DFT results

formula, case, method, remark, "σ_peak (O K-edge absorption, 1st of 2 peaks) [Mb]", cross section at the 2nd of 2 maxima in the O K-edge NEXAFS [Mb]
amorphous form of InGaZnO₄, "O atom (neighbours Ga at 1.87 Å (which has 4 O), Zn at 2.09 Å (3 O), In at 2.09 Å (6 O); 3.26 Å from the defect) at an O vacancy (charge 0; the missing O was bonded to 2 Ga and 1 Zn; nearest metals Ga at 2.3 Å, Zn at 2.7 Å, Ga at 3.1 Å, Ga at 3.2 Å and Zn at 3.5 Å), 1 eV line broadening, absolute energy scale set by the measured peak of ZnO", LAK with a full core hole on r2SCAN geometries, not checked against measurements; a learned potential made the glass; includes a lasting rearrangement of the glass, 1.35, 0.75